PbSi₃CGe₃ in Pmm2, (100) biaxial strain, ε = +2.4%; PBEsol; DOS near E_F (about ±0.2 eV) 0.040 states/eV per atom; strain energy 12.65 meV atom⁻¹; average in-plane stress (σ_xx + σ_yy)/2 (tensile > 0) 4.010 GPa